Compound, System, Method, Remark, Stable charge with the Fermi level at the VBM of amorphous La2O3 [e], Stable charge with the Fermi level at the CBM of amorphous La2O3 [e]
H_i near the a-La₂O₃/a-SiO₂ interface, "charge-dependent bonding (+1: 1 La + 1 O, -1: 3 La), 1.6 Å within a-La₂O₃ from interface 2", HSE06 hybrid DFT, one site in one model; shallow levels aren't counted, 1, -1